{"compound": "SrAl4S7", "space_group": "C2/c", "system": "-1% uniaxial strain along [010]", "method": "GGA-PBEsol", "energy relative to the unstrained structure [meV per atom]": 0.392, "uniaxial tensile stress (negative in compression) [GPa]": -0.530}
{"compound": "BaSr2CaO4", "space_group": "Cmmm", "system": "-2.4% biaxial strain in the (001) plane", "method": "r²SCAN", "energy relative to the unstrained structure [meV per atom]": 11.61, "average of the two in-plane principal stresses (tension taken as positive) [GPa]": -4.614}
{"compound": "MnTe", "space_group": "Cmc21", "system": "+0.8% uniaxial strain along [100]", "method": "MACE-MPA-0 (machine-learned potential)", "remark": "doubtful", "energy relative to the unstrained structure [meV per atom]": 0.203, "uniaxial tensile stress (negative in compression) [GPa]": 0.245}
{"compound": "3R-molybdenum diselenide", "system": "uniaxial [0001] strain of -0.8%", "method": "r²SCAN+D3(BJ)", "energy relative to the unstrained structure [meV per atom]": 0.284, "uniaxial tensile stress (negative in compression) [GPa]": -0.391}
{"compound": "CuIn3Sb2Te2", "space_group": "#115", "system": "uniaxial ε_[100] = -3%, ε⊥ = 0", "method": "PET-OMAD-S (machine-learned potential)", "energy relative to the unstrained structure [meV per atom]": 7.114, "uniaxial tensile stress (negative in compression) [GPa]": -2.395}
{"compound": "Al2Mg2SeTe4", "space_group": "#164", "system": "uniaxial [1-100] strain of -1%", "method": "PET-OMAD-S+D3(BJ) (machine-learned potential)", "energy relative to the unstrained structure [meV per atom]": 0.475, "uniaxial tensile stress (negative in compression) [GPa]": -0.551}
{"compound": "zincblende indium nitride", "system": "uniaxial ε_[110] = +2%, ε⊥ = 0", "method": "r²SCAN", "energy relative to the unstrained structure [meV per atom]": 4.144, "uniaxial tensile stress (negative in compression) [GPa]": 4.496}
{"compound": "ordered Ge0.25Si0.75", "space_group": "#156", "system": "-1.2% biaxial strain parallel to (0001)", "method": "r²SCAN", "energy relative to the unstrained structure [meV per atom]": 4.432, "average of the two in-plane principal stresses (tension taken as positive) [GPa]": -2.878}
{"compound": "monoclinic magnesium tungstate", "system": "ε_biax = +2% in the (001) plane, all other strains zero", "method": "PET-OMAD-S (machine-learned potential)", "energy relative to the unstrained structure [meV per atom]": 7.950, "average of the two in-plane principal stresses (tension taken as positive) [GPa]": 5.475}
{"compound": "AlGaN3Sc", "space_group": "#156", "system": "uniaxial [1-100] strain of -1%", "method": "r²SCAN", "energy relative to the unstrained structure [meV per atom]": 1.284, "uniaxial tensile stress (negative in compression) [GPa]": -4.123}
{"compound": "C3Si2Ti", "space_group": "#156", "system": "ε_biax = +1% in the (10-10) plane, all other strains zero", "method": "GGA-PBEsol", "energy relative to the unstrained structure [meV per atom]": 3.325, "average of the two in-plane principal stresses (tension taken as positive) [GPa]": 4.769}
{"compound": "AlGaIn2O6", "space_group": "#187", "system": "+0.8% biaxial strain parallel to (0001)", "method": "r²SCAN", "energy relative to the unstrained structure [meV per atom]": 1.517, "average of the two in-plane principal stresses (tension taken as positive) [GPa]": 2.618}
{"compound": "Al2GaP2Sb", "space_group": "#119", "system": "+1% biaxial strain parallel to (001)", "method": "PET-OMat-S (machine-learned potential)", "energy relative to the unstrained structure [meV per atom]": 1.467, "average of the two in-plane principal stresses (tension taken as positive) [GPa]": 0.967}
{"compound": "Al2In3N2P3", "space_group": "#160", "system": "uniaxial ε_[1-100] = +2.4%, ε⊥ = 0", "method": "HSE", "energy relative to the unstrained structure [meV per atom]": 5.581, "uniaxial tensile stress (negative in compression) [GPa]": 3.836}
{"compound": "HgSe2Te2Zn3", "space_group": "#160", "system": "uniaxial [1-100] strain of +2%", "method": "Stillinger-Weber (force field)", "energy relative to the unstrained structure [meV per atom]": 2.172, "uniaxial tensile stress (negative in compression) [GPa]": 1.277}
{"compound": "aluminum nitride", "space_group": "#136", "system": "uniaxial [110] strain of +1.5%", "method": "SCAN", "energy relative to the unstrained structure [meV per atom]": 2.365, "uniaxial tensile stress (negative in compression) [GPa]": 4.767}